Simulation summary

Task: estimate the RPBE//rev-vdW-DF2 result for the elementary step CH2CHC(C)O* + * → CHCHC(C)O* + H* on Ru(10-15) (remark: not checked against measurements).
Answer: reaction energy at infinite separation of the adsorbed species 0.34 eV